Calculated properties

HfSiO4 (I41/amd), F on O's site next to P on Si's site, charge -4, C1 symmetry | HSE06 at r²SCAN's lattice | P-O bond distance at the defect site: 1.659 Å | mean F–Hf distance (defect F to 2 Hf neighbours): 2.125 Å